We ran DFT (r2SCAN) on Nb4N5 (space group I4/m) and found that its percentage of the positive CTE contribution offset by negative-Grüneisen modes at room temperature (r2SCAN) is 0.00 %, its mean linear thermal expansion coefficient at room temperature within the full quasi-harmonic approximation (r2SCAN) is 7.0 ×10⁻⁶ K⁻¹ and its thermal stress σ_th per kelvin on Si (α from r2SCAN) is 2.35 MPa/K.
When Mg2ZnSeS2 (space group Cmc21) is calculated with DFT (r2SCAN), the percentage of the positive CTE contribution offset by negative-Grüneisen modes at room temperature (r2SCAN) is 25 %, the mean linear thermal expansion coefficient at room temperature within the full quasi-harmonic approximation (r2SCAN) is 6.3 ×10⁻⁶ K⁻¹ and the adiabatic-to-isothermal elastic relaxation strength at room temperature with the r2SCAN meta-GGA is 3.73 parts per thousand.
We ran DFT (r2SCAN) on FeCuAl (space group P4/nmm) and found that its percentage of the positive CTE contribution offset by negative-Grüneisen modes at room temperature (r2SCAN) is 0.00 %, its mean linear thermal expansion coefficient at room temperature within the full quasi-harmonic approximation (r2SCAN) is 14.6 ×10⁻⁶ K⁻¹ and its abs(mean α_L − 21 × 10⁻⁶/K) at room temperature (r²SCAN) is 7.4 ×10⁻⁶ K⁻¹.
We ran DFT (r2SCAN) on Hf2Ni2Rh4B (space group I4/mmm) and found that its percentage of the positive CTE contribution offset by negative-Grüneisen modes at room temperature (r2SCAN) is 0.00 %, its mean linear thermal expansion coefficient at room temperature within the full quasi-harmonic approximation (r2SCAN) is 8.2 ×10⁻⁶ K⁻¹ and its abs(mean α_L − 21 × 10⁻⁶/K) at room temperature (r²SCAN) is 13.1 ×10⁻⁶ K⁻¹.